Simulation summary

Calculations on the band of the bend of OH bonded to Si (the lower in wavenumber of 2 such; 4 modes per cell) at the reacting site before the step O-H* + SiMe3Cl → O-SiMe3* + HCl on a-SiO2 terminated by OH at an areal density of 4.1 nm⁻² (1.5 nm² cell) with PBEsol (remark: such values missed their lab check in r2SCAN+rVV10; one small patch, and a learned potential made the glass) yield a harmonic wavenumber (intensity-weighted mean) of 854 cm-1.